First-principles data

K2Li4Cu9Si5 [P4/nmm, #129] by DFT-r2SCAN → density 4.09 g/cm³, energy above competing phases 49 meV/atom, cohesive energy 3.47 eV/atom, states at Fermi level 0.30 per eV per atom
AgAuCl2 [C2/m, #12] by optB86b-vdW → density 6.45 g/cm³, energy above competing phases 74 meV/atom